DFT results

Task: estimate the hybrid DFT (HSE06) result for AlSbO4 in #35.
Answer: calculated electronic band gap 1.35 eV

Q: What does r²SCAN+rVV10 give for ZnCdSb4 in #22?
A: The calculated electronic band gap is 0.13 eV.